compound; system; functional; remark; result
interstitial H in amorphous In-Zn-O with an In/Zn atomic ratio of 1/1; model 7 (162 atoms/cell), Fermi level at EC, reservoir ½H2; HSE06 (relaxed in HSE06); "a learned potential made the glass; not checked against measurements; includes a lasting rearrangement of the glass"; ΔEf of OH adjacent to two trapped electrons at its lowest-energy site (q = -1) 0.44 eV
4H-SiC; N–N complex (N_i–N_i), 4H polytype, charge -1, spin 1/2, about C1 symmetry, nucleus: Si with 4 C at 1.90 to 1.99 Å and 1 N at 1.97 Å, 1.97 Å from the atom with the most spin; PBEsol on HSE06 geometries; this charge is never the stable one; Voronoi spin population of the atom 0.012 electrons
Rh(111) surface reaction step RhCl(PF3)2(s) + AlH3(s) → Rh(PF3)2(s) + AlH3Cl(s), with (s) denoting an adsorbed surface species; -; r2SCAN+rVV10//rev-vdW-DF2; "the same calculation in rev-vdW-DF2 missed its lab check; the slab's lower magnetic state isn't used"; activation energy relative to the separately adsorbed reactants 0.51 eV
the gas-phase dissociative electron attachment e⁻ + FeO(OH)2 → Fe(OH)2 + O⁻; -; PBE0-D3(BJ)//ωB97X-D3(BJ); "not checked against measurements; the double hybrid and the other functionals disagree"; thermodynamic threshold energy at 0 K 1.39 eV